- Ag2FCl [R-3m]: PET-MAD-S 1.6 (machine-learned potential) formation energy per atom -0.91 eV per atom
- ZnSnN2 [P-6m2]: LDA (remark: doubtful: it includes the strain energy of another functional's geometry) formation energy per atom 0.49 eV per atom